Calculated properties

r2SCAN+U run on Cu3VO4 (Pmn21) finished: magnetic moment = 0.00 μB/atom
r²SCAN run on Zr4Co7Ga (Amm2) (remark: the magnetic order is undecided) finished: magnetic moment = 0.00 μB/atom
r²SCAN run on CaSc2Hf2N5 (C2/m) finished: magnetic moment = 0.00 μB/atom
r²SCAN run on O7Sr2Ta2 (Fd-3m) finished: magnetic moment = 0.00 μB/atom